Computed values

Within r²SCAN, Sc6SbSe3 (P21/m) is found to have a 11 component of the elastic stiffness tensor in Voigt notation of 90.4 GPa, a 12 component of the elastic stiffness tensor in Voigt notation of 45.1 GPa, a 13 component of the elastic stiffness tensor in Voigt notation of 53.6 GPa, a 22 component of the elastic stiffness tensor in Voigt notation of 130 GPa, a 23 component of the elastic stiffness tensor in Voigt notation of 50.0 GPa and a 33 component of the elastic stiffness tensor in Voigt notation of 130 GPa.
Within r²SCAN, Pt2Sb (Cmc21) is found to have a 44 component of the elastic stiffness tensor in Voigt notation of 42.7 GPa, a 55 component of the elastic stiffness tensor in Voigt notation of 50.0 GPa and a 66 component of the elastic stiffness tensor in Voigt notation of 93.4 GPa.
Within r²SCAN, Sc2Mg2CuAgAu2 (P-4m2) is found to have a 11 component of the elastic stiffness tensor in Voigt notation of 157 GPa, a 12 component of the elastic stiffness tensor in Voigt notation of 49.6 GPa, a 13 component of the elastic stiffness tensor in Voigt notation of 81.5 GPa, a 33 component of the elastic stiffness tensor in Voigt notation of 125 GPa, a 44 component of the elastic stiffness tensor in Voigt notation of 54.5 GPa and a 66 component of the elastic stiffness tensor in Voigt notation of 22.9 GPa.
Within r²SCAN, Sc2Ru3In (Cmmm) is found to have a 11 component of the elastic stiffness tensor in Voigt notation of 255 GPa, a 12 component of the elastic stiffness tensor in Voigt notation of 115 GPa, a 13 component of the elastic stiffness tensor in Voigt notation of 123 GPa, a 22 component of the elastic stiffness tensor in Voigt notation of 245 GPa, a 23 component of the elastic stiffness tensor in Voigt notation of 120 GPa and a 33 component of the elastic stiffness tensor in Voigt notation of 246 GPa.
Within r²SCAN, W2CoNiP4 (P-3m1) is found to have a 11 component of the elastic stiffness tensor in Voigt notation of 361 GPa, a 12 component of the elastic stiffness tensor in Voigt notation of 138 GPa, a 13 component of the elastic stiffness tensor in Voigt notation of 138 GPa, a 33 component of the elastic stiffness tensor in Voigt notation of 410 GPa, a 44 component of the elastic stiffness tensor in Voigt notation of 163 GPa and a 14 component of the elastic stiffness tensor in Voigt notation of -1.4 GPa.
Heusler Ni2TaAl was studied in r²SCAN, where its 11 component of the elastic stiffness tensor in Voigt notation equals 258 GPa, its 12 component of the elastic stiffness tensor in Voigt notation equals 188 GPa and its 44 component of the elastic stiffness tensor in Voigt notation equals 102 GPa.
Within r²SCAN, Ca2Ga3Al2 (C2/m) is found to have a 44 component of the elastic stiffness tensor in Voigt notation of 35.7 GPa, a 55 component of the elastic stiffness tensor in Voigt notation of 30.9 GPa, a 66 component of the elastic stiffness tensor in Voigt notation of 50.9 GPa, a 15 component of the elastic stiffness tensor in Voigt notation of -10.5 GPa, a 25 component of the elastic stiffness tensor in Voigt notation of -2.0 GPa and a 35 component of the elastic stiffness tensor in Voigt notation of -11.8 GPa.
FeRh4Zn2Ge (P4/mmm) was studied in r²SCAN, where its 11 component of the elastic stiffness tensor in Voigt notation equals 348 GPa, its 12 component of the elastic stiffness tensor in Voigt notation equals 131 GPa, its 13 component of the elastic stiffness tensor in Voigt notation equals 159 GPa, its 33 component of the elastic stiffness tensor in Voigt notation equals 319 GPa, its 44 component of the elastic stiffness tensor in Voigt notation equals 107 GPa and its 66 component of the elastic stiffness tensor in Voigt notation equals 78.4 GPa.
Within r²SCAN, SrAgZn2 (Pmn21) is found to have a 44 component of the elastic stiffness tensor in Voigt notation of 19.3 GPa, a 55 component of the elastic stiffness tensor in Voigt notation of 22.1 GPa and a 66 component of the elastic stiffness tensor in Voigt notation of 19.2 GPa.
Within r²SCAN, Y6PdSe3S2 (C2/m) is found to have a 44 component of the elastic stiffness tensor in Voigt notation of 70.3 GPa, a 55 component of the elastic stiffness tensor in Voigt notation of 37.3 GPa, a 66 component of the elastic stiffness tensor in Voigt notation of 34.4 GPa, a 15 component of the elastic stiffness tensor in Voigt notation of 15.8 GPa, a 25 component of the elastic stiffness tensor in Voigt notation of -9.9 GPa and a 35 component of the elastic stiffness tensor in Voigt notation of -7.3 GPa.
BaAg2MgV2O8 (P-3) was studied in r²SCAN, where its 11 component of the elastic stiffness tensor in Voigt notation equals 159 GPa, its 12 component of the elastic stiffness tensor in Voigt notation equals 84.7 GPa, its 13 component of the elastic stiffness tensor in Voigt notation equals 59.5 GPa, its 33 component of the elastic stiffness tensor in Voigt notation equals 122 GPa, its 44 component of the elastic stiffness tensor in Voigt notation equals 34.9 GPa and its 14 component of the elastic stiffness tensor in Voigt notation equals -6.0 GPa.
Within r2SCAN+rVV10, La3BiTe3 (R-3) is found to have a 11 component of the elastic stiffness tensor in Voigt notation of 77.6 GPa, a 12 component of the elastic stiffness tensor in Voigt notation of 32.9 GPa, a 13 component of the elastic stiffness tensor in Voigt notation of 25.6 GPa, a 33 component of the elastic stiffness tensor in Voigt notation of 72.2 GPa, a 44 component of the elastic stiffness tensor in Voigt notation of 18.3 GPa and a 14 component of the elastic stiffness tensor in Voigt notation of 0.1 GPa.
Within r2SCAN+rVV10, Ag2BiSnTe4 (P2/m) is found to have a 44 component of the elastic stiffness tensor in Voigt notation of 32.0 GPa, a 55 component of the elastic stiffness tensor in Voigt notation of 29.5 GPa, a 66 component of the elastic stiffness tensor in Voigt notation of 22.3 GPa, a 15 component of the elastic stiffness tensor in Voigt notation of -9.3 GPa, a 25 component of the elastic stiffness tensor in Voigt notation of 9.9 GPa and a 35 component of the elastic stiffness tensor in Voigt notation of -2.3 GPa.
Ca2YZn4Si4 (Immm) was studied in r²SCAN, where its 44 component of the elastic stiffness tensor in Voigt notation equals 64.0 GPa, its 55 component of the elastic stiffness tensor in Voigt notation equals 54.7 GPa and its 66 component of the elastic stiffness tensor in Voigt notation equals 47.6 GPa.
Within r²SCAN, Sr2Ni2In3 (C2/m) is found to have a 46 component of the elastic stiffness tensor in Voigt notation of 0.4 GPa.
AgC3O2N4H3 (P-1) was studied in r2SCAN+rVV10, where its 24 component of the elastic stiffness tensor in Voigt notation equals 3.3 GPa, its 25 component of the elastic stiffness tensor in Voigt notation equals -6.7 GPa, its 26 component of the elastic stiffness tensor in Voigt notation equals -7.9 GPa, its 34 component of the elastic stiffness tensor in Voigt notation equals 5.1 GPa, its 35 component of the elastic stiffness tensor in Voigt notation equals 3.2 GPa and its 36 component of the elastic stiffness tensor in Voigt notation equals -4.9 GPa.